DFT results

We ran r2SCAN+U on V9O22 (P-1, no. 2) and found that its ΔHf is -2.3 eV atom⁻¹.